DFT results

Q: What does PET-OMat-S (machine-learned potential) give for intermetallic LiPt₆Pd (space group P4/mmm, No. 123) (-1% [001] uniaxial strain)?
A: The volume is 15.0 Å³/atom.